When V_O plus 2 N replacing 2 neighboring O, near the a-SiO2/a-InGaZnO4 heterointerface (z = 1.6 Å into amorphous SiO2, with z = 0 at interface 1) is calculated with HSE06 (remark: one site in one model; a lower electronic state wasn't relaxed; includes a wider rearrangement of the stack; an unsure charge correction; this method missed its lab check), the trap energy E_T − E_V for the +6/+4 transition, with respect to the a-InGaZnO4 valence band is 0.51 eV and the trap energy E_T − E_V for the +4/+3 transition, with respect to the a-InGaZnO4 valence band is 1.31 eV.
When O-site C with added H close to the a-Al2O3/a-InGaZnO4 interface (z = 6.3 Å into amorphous InGaZnO4, with z = 0 at interface 2) is calculated with TASK (remark: one site in one model; the glass itself may hold the carrier; the passivant doesn't stay bonded at the defect; the defect moves or rebonds away from this site; includes a wider rearrangement of the stack; an unsure charge correction; its depth differs with its charge; the same calculation in HSE06 missed its lab check), the trap energy E_T − E_V for the +7/+1 transition, with respect to the a-InGaZnO4 valence band is 2.46 eV.